A15 W3Si (Pm-3n): calculated and measured properties

Resistivity at 300 K: calculated: r2SCAN 14 μΩ cm; PBEsol+SOC 16 μΩ cm | lab: 93 μΩ cm (cubic)
Lattice constant a: calculated: PBEsol 4.899 Å; r2SCAN 4.913 Å | lab: 4.91 Å (A15)
Superconducting temperature: calculated: PBEsol+SOC 0.86 K; r2SCAN 0.9 K; r²SCAN, by Allen and Dynes formula 1 K; PBEsol+SOC, by McMillan's formula 0.96 K; r²SCAN, by McMillan's formula 1 K; PBEsol+SOC, by Allen and Dynes formula 0.97 K | lab: 1.2 K (A15)